## Ti8CoRhAl6 (space group P1)
DFT-PBEsol results
calculated band gap: 0.0 eV